Computed values

Tl<sub>2</sub>PbSnF<sub>6</sub> (space group P1, #1) by DFT (r2SCAN) => principal EFG component V<sub>zz</sub> at the Pb site -31.4 ×10²¹ V/m², Pb-site field-gradient asymmetry parameter 0.02, principal EFG component V<sub>zz</sub> at the Sn site -22.4 ×10²¹ V/m², Sn-site field-gradient asymmetry parameter 0.03
CaMoF5 (space group C2/c) by r2SCAN+U => bulk modulus K 74 GPa